Computed values

harmonic transition-state theory on optB88-vdW//rev-vdW-DF2 predicts that the reaction Si2H6* → SiH3SiH2* + H* on Si-terminated tetragonal WSi2(112) precovered with 8.0 Cl per nm² (1.24 nm² cell) (remark: the same calculation in rev-vdW-DF2 missed its lab check on clean surfaces' barriers; the layer has a lower arrangement that the search missed; the saddle has no imaginary mode on a rigid slab; the surface itself rearranges; may include a further rebuilding of the surface; any barrier to entering the layer is left out) has a log10 of the reactive uptake coefficient at 300 °C, excluding site blocking by the layer of -8.9. harmonic transition-state theory on RPBE//rev-vdW-DF2 gives the dissociation of adsorbed AlH(CH3)2 into adsorbed AlH(CH3) and CH3 on Al-terminated Al3Ti(110) with 8.6 preadsorbed Br atoms per nm² (supercell area of 1.4 nm²) (remark: the layer has a lower arrangement that the search missed; the barrier may be far too high, as the path may not begin at the reactant's lowest pose; the surface itself rearranges; counts from the reactant's rearranged layer; may include a further rebuilding of the surface; only an estimate, as no saddle converged) a log10 of the reactive uptake coefficient at 300 °C, excluding site blocking by the layer of -23.1. harmonic transition-state theory on r2SCAN+rVV10//rev-vdW-DF2 predicts that the reaction SiH2I2* → SiH2I* + I* on Si-terminated tetragonal MoSi2(112) precovered with 8.1 Cl per nm² (1.24 nm² cell) (remark: the same calculation in rev-vdW-DF2 missed its lab check on clean surfaces' barriers; the layer has a lower arrangement that the search missed; the surface itself rearranges; the layer rearranges into a higher form than its reference, and a lower one may exist; may include a further rebuilding of the surface; the barrier may be too low, as DFT didn't follow the whole path) has a log10 of the reactive uptake coefficient at 300 °C, excluding site blocking by the layer of -21.6. harmonic transition-state theory on r2SCAN+rVV10//rev-vdW-DF2 predicts that the decomposition of HCOOH* to HCOO* + H* on the (10-15) surface of ruthenium precovered with ethylbenzene at 1.8 molecules per square nanometer (1.69 nm² cell, PhEt: ethylbenzene) (remark: the same calculation in rev-vdW-DF2 missed its lab check on clean surfaces' barriers; any barrier to entering the layer is left out) has a log10 of the reactive uptake coefficient at 300 °C, excluding site blocking by the layer of 0.0. harmonic transition-state theory on rev-vdW-DF2 predicts that the reaction AlH3(N(CH3)3)* → AlH2(N(CH3)3)* + H* on Al/Ir-terminated IrAl(110) precovered with 3.9 Al per nm² (supercell area of 1.02 nm²) (remark: this method missed its lab check on clean surfaces' barriers; the barrier may be far too high, as the path may not begin at the reactant's lowest pose; the saddle has no imaginary mode on a rigid slab; an earlier saddle may be higher; may be too fast, as any rise to the separated fragments isn't counted) has a log10 of the reaction probability per gas-surface collision at 300 °C of 0.0. harmonic transition-state theory on rev-vdW-DF2 gives the reaction Ru(Me-amd)2(CO)2* → Ru(Me-amd)2(CO)* + CO* on Al-terminated RuAl(100) precovered with 2.5 CH3 per nm² (1.61 nm² cell, Me-amd: N,N'-dimethylacetamidinate) (remark: this method missed its lab check on clean surfaces' barriers; the barrier may be far too high, as the path may not begin at the reactant's lowest pose; the saddle has no imaginary mode on a rigid slab; any barrier to entering the layer is left out; DFT didn't follow the whole path; may be too fast, as any rise to the separated fragments isn't counted) a log10 of the reactive uptake coefficient at 300 °C, excluding site blocking by the layer of 0.0. harmonic transition-state theory on optB88-vdW//rev-vdW-DF2 gives H transfer from adsorbed SiH3N(CH3)2 to the surface, leaving adsorbed SiH2N(CH3)2, on Si-terminated C54-TiSi2(111) already bearing 8.8 CH3 per square nanometer (supercell area of 1.36 nm²) (remark: the same calculation in rev-vdW-DF2 missed its lab check on clean surfaces' barriers; the barrier may be far too high, as the path may not begin at the reactant's lowest pose; the surface itself rearranges; the layer rearranges into a higher form than its reference, and a lower one may exist; may include a further rebuilding of the surface; may be too fast, as any rise to the separated fragments isn't counted) a log10 of the reactive uptake coefficient at 300 °C, excluding site blocking by the layer of -12.6. harmonic transition-state theory on r2SCAN+rVV10//rev-vdW-DF2 gives the dissociation of adsorbed SiH3N(CH3)2 into adsorbed N(CH3)2 and SiH3 on Si-terminated NbSi2(10-12) with 16.3 preadsorbed F atoms per nm² (supercell area of 1.53 nm²) (remark: the same calculation in rev-vdW-DF2 missed its lab check on clean surfaces' barriers; the layer has a lower arrangement that the search missed; a structure isn't fully relaxed; the surface itself rearranges; the layer rearranges into a higher form than its reference, and a lower one may exist; may include a further rebuilding of the surface; the barrier may be too low, as DFT didn't follow the whole path; may be too fast, as any rise to the separated fragments isn't counted) a log10 of the reactive uptake coefficient at 300 °C, excluding site blocking by the layer of -17.6.